r2SCAN+rVV10 run on MgLa2SiO6 (R-3), Cu substituting for Mg, 1 in 7 finished: net magnetic moment of the simulation cell (spin only) = 1 μB, maximum site-projected spin moment = 0.696 μB
GGA-PBEsol run on FeGaAl (#107), neutral Al(Fe) center, 27 atoms/cell finished: maximum site-projected spin moment = 0.294 μB